DFT results

Crystal, Space group, System, Method, Remark, Result, experiment
hexagonal MoRh, "P-6m2, no. 187", -, LDA, -, computed band gap 0.0 eV, "MoRh (phase not stated): band gap 0 eV (a metal, no gap)"
trigonal Ge2SiC, "P3m1, no. 156", -, PBEsol, -, volume 16 Å³/atom, -
trigonal Cd2Zn4S3Se3, "P3m1, no. 156", -, PBEsol, without LO-TO splitting, highest zone-center phonon 321 cm-1, -
zircon-type HfSiO4, -, "+2% biaxial strain in the (100) plane, other dimensions held", HSE06, "doubtful: the k-points may have missed a band edge, or a crossing of bands", computed smallest direct gap 7.335 eV, -
Al3BN4, P-43m, at 4.5 GPa, r2SCAN, -, lowest optical phonon at the zone centre (negative if imaginary) 351.1 cm⁻¹; mean electronic relative permittivity 4.462; long-wavelength refractive index (mean over directions) 2.112; birefringence (extraordinary less ordinary index) 0.000, -
hexagonal NaBC, "P63/mmc, no. 194", +3% biaxial strain in the (0001) plane, TM, -, volume 10 Å³/atom, -
alpha-Ge3N4, -, +1.2% biaxial strain in the (11-20) plane, r2SCAN, -, strain normal to the (11-20) plane -0.852 %, -
tetragonal LaTiPd2Zn, "I-4m2, no. 119", -, HSE06, -, formation energy -0.6 eV/atom, -
tetragonal TaF4, "I4/mmm, no. 139", -, HSE06+D3(BJ), without LO-TO splitting, highest zone-center phonon 671 cm-1, -
rhombohedral NaCa2InBr6, "R3, no. 146", -, HSE06, -, shear modulus (Hill average) 7.89 GPa; Young's modulus (Hill average) 21.02 GPa; elastic constant C11 31.59 GPa; elastic constant C12 17.34 GPa; elastic constant C13 15.84 GPa; elastic constant C33 27.07 GPa, -
PdNiCuSn, I-4m2, -, HSE06, -, density of states within about 0.2 eV of the Fermi level 0.289 states/eV per atom; mean Fermi velocity 8.986 10⁵ m/s, -
Hf3NbC4, P4/mmm, on the lattice of Hf3ZrC4, r2SCAN, -, resistivity at 300 K 27 μΩ cm, -
tetragonal Fr2MgH4, "I4/mmm, no. 139", -, r2SCAN+SOC, -, volume 21 Å³/atom, -
tetragonal SiGe9, "I-4m2, no. 119", "+1.6% uniaxial strain along [110], other dimensions held", LDA, without LO-TO splitting, highest zone-center phonon 394 cm-1, -
triclinic Zn6S2TeSe3, "P1, no. 1", +1.5% uniaxial strain along [001], GLLB-SC, -, computed band gap 2.3 eV, -
Lu3CuAg2O6, C2/m, -, SevenNet-0 (machine-learned potential), -, shear modulus (Hill average) 29.28 GPa; Young's modulus (Hill average) 80.97 GPa; highest zone-centre vibration of the computed cell 637.8 cm⁻¹; energy of mixing from LuCuO2 and LuAgO2 in the R-3m structure 14.48 meV/atom; Poisson's ratio (Hill average) 0.382; longitudinal speed of sound in a polycrystal 4.369 km/s, -
orthorhombic GaNbO4, "Pnc2, no. 30", -, PET-MAD-S 1.6 (machine-learned potential), -, elastic Debye temperature 527.8 K, -
Ti2InN, C2/m, -, SevenNet-0 (machine-learned potential), -, volume 15 Å³/atom, -
tetragonal LaCuOTe, "P4/nmm, no. 129", -, PET-OMAD-S (machine-learned potential), -, volume 20 Å³/atom, -
YZr2Au, P4mm, -, PBEsol, -, density of states within about 0.2 eV of the Fermi level 1.052 states/eV per atom; mean Fermi velocity 2.459 10⁵ m/s; shear modulus (Hill average) 37.40 GPa; Young's modulus (Hill average) 98.07 GPa; elastic constant C11 139.2 GPa; elastic constant C12 49.93 GPa, -
tetragonal AgIn4AlSe8, "P-42m, no. 111", -, PBEsol, doubtful, hole mass (harmonic mean over directions) 0.943 m_e, -
rhombohedral NaSbSe2, "R-3m, no. 166", "+1.5% biaxial strain in the (11-20) plane, other dimensions held", PET-OMat-S (machine-learned potential), without LO-TO splitting, highest zone-center phonon 176 cm-1, -
orthorhombic K2CuAs, "Cmcm, no. 63", -, PET-OMat-S (machine-learned potential), -, highest zone-centre vibration of the computed cell 262.7 cm⁻¹, -
monoclinic Tl2Pb2S3, "C2/m, no. 12", -, r2SCAN+rVV10, -, shortest distance from Tl to its first shell of neighbours 2.906 Å; longest distance from Tl to its first shell of neighbours 3.266 Å, -